When the Si–N complex (Si$_\text{La}$–N$_\text{O}$) in hexagonal lanthana (charge +3, at a 4-fold site of O, C1 symmetry, local vibrational mode: the 3rd highest of 5, mainly a stretch of O-Si) is calculated with r²SCAN, the fraction of the mode's kinetic energy on one O atom 1.65 Å from the defect Si atom is 0.62, the mode kinetic energy fraction on the defect Si is 0.36 and the inclination to the c axis of the motion of the silicon atom in the defect is 22 °.
When scandium trialuminide [Pm-3m] (L1_2 structure, uniaxial compression along [100], all other stress components relaxed) is calculated with r²SCAN, the energy increase ΔE over the unstrained state at 11% compressive strain is 125.5 meV per atom, the energy increase ΔE over the unstrained state at 11.4% compressive strain is 135.2 meV per atom, the energy increase ΔE over the unstrained state at 12% compressive strain is 147.6 meV per atom and the energy increase ΔE over the unstrained state at 14% compressive strain is 183.9 meV per atom.
We ran HSE06 on the Zr–Zr complex (Zr$_\text{Al}$–Zr$_\text{Al}$) in wurtzite aluminum nitride (minimum-energy configuration at every charge state) (remark: the spin is unsure; not checked against measurements) and found that its minimum principal component of the elastic dipole tensor for q = 0 (positive = expansive) is 11.0 eV, its middle principal value of the elastic dipole tensor P$_{ij}$ at q = 0 (positive = expands the crystal) is 30.9 eV and its elastic dipole tensor, max. principal value (q = 0, > 0 for expansion) is 31.3 eV.
We ran r2SCAN on HSE06 geometries on the vacancy–Mg complex (v$_\text{N}$–Mg$_\text{B}$) in boron nitride [F-43m] (charge +1, spin 1/2, about C3v symmetry, nucleus: B with 4 N at 1.55 to 1.57 Å, 2.56 Å from the atom with the most spin, mean of 3 alike) (remark: in a test radical the isotropic part was over 25% off the all-electron value) and found that its isotropic hyperfine parameter a for ¹¹B is 2.74 MHz and its dipolar hyperfine coupling T of ¹¹B (A∥ = a$_{iso}$ + 2T) is 0.75 MHz.
When Pb on Zr's site in monoclinic ZrO2 [P21/c] (charge -1, spin 1/2, about C1 symmetry, nucleus: O with 2 Zr at 2.03 to 2.06 Å and 1 Pb at 2.30 Å, 2.3 Å from the atom with the most spin) is calculated with DD-PBE0 on HSE06 geometries (remark: this charge is never the stable one), the ¹⁷O A$_{iso}$ is -20.6 MHz, the electron–nuclear dipolar coupling constant T for ¹⁷O (A∥ = A$_{iso}$ + 2T) is -9.88 MHz and the site spin magnetisation (Voronoi-cell integration) is 0.061 electrons.
We ran RPBE//r2SCAN+rVV10 on the etch step (*N)2(*NH)SiF + HF(g) + H2O(g) → (*N)(*NH)SiF2 + *NH + H2O(g) (HF breaking the Si-N back bond (to *N), with H2O as the proton's relay) on β-Si$_3$N$_4$(0001) with 6.0 × 10^14 cm⁻² NH$_2$ and 6.0 × 10^14 cm⁻² NH (surface unit cell of 1.50 nm²) (remark: r2SCAN+rVV10 missed its lab check on barriers; a barrierless path may exist; a better way to the gas may need less; a higher saddle may lie on the way; the saddle covers only a later part of the step) and found that its overall barrier including desorption (largest rise from any state to a later one) is 1.47 eV.
We ran rev-vdW-DF2 on an ordered monolayer of the thiol C12H26S (R-SH → RS* + H*, R = dodecyl, H* on a surface anion) on bare tetragonal SrTiO3(001), TiO2-ended (areal density 4.95 nm⁻², 3-molecule supercell) (remark: this kind of calculation missed its lab check; such changes were mostly too negative; protons moved, so the layer isn't quite the equation's product) and found that its work function shift relative to the uncoated surface, from the vacuum potential step in the absence of band bending is -0.38 eV.
When an O atom (bonded to 3 In and 1 Zn; 3.14 Å from the defect) at two interstitial H from a split H2 (charge 0; as one H on metal and a hydroxyl; the metals nearest to either H are Zn at 1.6 Å, Zn at 2.4 Å, In at 2.5 Å, Zn at 2.6 Å and In at 2.7 Å) in amorphous In-Zn-O with In:Zn = 2:1 is calculated with HSE06 on r2SCAN geometries (remark: such values missed their lab check; a learned potential made the glass), the electric quadrupole coupling constant C_Q of the O-17 nucleus is 0.75 MHz.
When the H–Li complex (H$_\text{i}$–Li$_\text{Ga}$) in beta-gallium(III) oxide (Ga site (4 × O, 1.84–1.87 Å), q = -1) is calculated with r²SCAN (remark: such values missed their lab check, which had only other elements), the Ga 2p binding energy shift from the defect-free crystal in the initial-state approximation, for one atom 2.9 Å from the defect centre (lower value of 2 site types at this distance) is -0.41 eV, the mean Ga 2p BE shift vs. defect-free bulk in the initial-state approximation (2 atoms 2.9 Å from the defect centre, higher-valued of 2 groups at this distance) is -0.09 eV, the initial-state Ga 2p core-level binding-energy shift relative to the perfect crystal, averaged over 2 atoms 3.1 Å from the defect center is -0.70 eV, the initial-state Ga 2p core-level binding-energy shift relative to the perfect crystal, averaged over 2 atoms 3.6 Å from the defect center is -0.15 eV and the initial-state Ga 2p core-level binding-energy shift relative to the perfect crystal, averaged over 2 atoms 4.0 Å from the defect center is -0.61 eV.
When the band of the O-C stretch of CH3 bonded to O (the 2nd highest in wavenumber of 3 such; one mode per cell) at the reacting site before the step O-H* + O-Hf(OMe)3* → (O)2Hf(OMe)2* + MeOH (earlier: Hf(OMe)4 monomer binds at O-H and loses OMe as MeOH) on amorphous SiO$_2$ slab bearing 4.1 OH per square nanometer of surface (1.5 nm² supercell) is calculated with PBEsol (remark: one small patch, and a learned potential made the glass), the avg. bond length (stretching bonds) is 1.399 Å.
We ran optB88-vdW//rev-vdW-DF2 on Al(N(CH3)2)3I adsorbed on Al/Cu-terminated θ-CuAl2(101) (remark: the same calculation in rev-vdW-DF2 missed its lab check) and found that its formation energy with Al(s), CH$_4$(g), NH$_3$(g), HI(g) and H$_2$(g) as reference species is 0.71 eV.
We ran HSE06 on r2SCAN geometries on an O atom (bonded to 3 In and 1 Ga; 3.78 Å from the defect) at an O vacancy holding one H (charge -1; as H on metal; the missing O was bonded to 3 In and 1 Ga; nearest metals In at 1.9 Å, In at 2.0 Å, Ga at 2.1 Å, In at 2.7 Å and Ga at 3.7 Å) in amorphous In-Ga oxide (In:Ga = 3:1) (remark: such values missed their lab check; a learned potential made the glass; it may ionize in a larger cell; metals trap two of the electrons, and in HSE06 such forms are almost never as stable as charge +1) and found that its electric quadrupole coupling constant C_Q of the O-17 nucleus is -2.17 MHz.
We ran r2SCAN+rVV10 on r2SCAN geometries on one impact of a neutral 50 eV Ar atom on fluorinated monoclinic HfO2(-111), with 18.3 F per nm², after adding 6.1 HF per nm² (incident along the normal, aimed at a point 0.1 Å from the highest Hf atom, on a line that passes 1.11 Å from F 1.6 Å above the top and 1.72 Å from F 1.2 Å above the top, slab at 0 K) (remark: not checked against measurements; a longer run might end differently; one trajectory, not a mean) and found that its net energy change of the relaxed slab plus any departed species at rest, relative to the pristine slab and the free projectile is 3.97 eV.
When a layer of adsorbed C2H5C5H4 on an Ir(100) slab (1.19 nm² surface supercell) is calculated with rev-vdW-DF2 (remark: not checked against measurements), the mean energy of formation per adsorbate from CH$_4$(g) and H$_2$(g) at 0.8 per nm² is 3.89 eV, the mean energy of formation per adsorbate from CH$_4$(g) and H$_2$(g) at 1.7 per nm² is 3.95 eV, the mean energy of formation per adsorbate from CH$_4$(g) and H$_2$(g) at 2.5 per nm² is 4.13 eV and the mean energy of formation per adsorbate from CH$_4$(g) and H$_2$(g) at 3.4 per nm² is 4.46 eV.
When the Ga–Al complex (Ga$_\text{Hf}$–Al$_\text{Hf}$) in HZO [Pc] (polar orthorhombic phase, Hf and Zr in alternate (001) planes, charge -1, spin 1/2, about C1 symmetry, nucleus: Zr with 7 O at 2.05 to 2.34 Å, 3.5 Å from the atom with the most spin) is calculated with r2SCAN on HSE06 geometries (remark: this charge is never the stable one; the isotropic part is numerically unsure by about 3 MHz; the isotropic part lacks core polarization; in a test radical the isotropic part was over 25% off the all-electron value), the isotropic hyperfine parameter a for zirconium-91 is 3.24 MHz.
When ZnSe (F-43m) with In replacing 3.12% of the Zn atoms (6.9×10²⁰ cm⁻³) (neutral dopants arranged periodically, fixed undoped r2SCAN cell, without spin-orbit interaction) is calculated with r²SCAN (remark: not checked against measurements; its carriers are neither clearly free nor bound), the mean energy of the minority-spin In s level in the conduction band (above the valence band edge) is 2.63 eV, the bottom of the minority-spin In s level in the conduction band (above the valence band edge) is 2.53 eV, the top of the minority-spin In s level in the conduction band (above the valence band edge) is 2.69 eV, the filling of the minority-spin In s level in the conduction band is 0.0 % and the share on In of the minority-spin In s level in the conduction band is 40 %.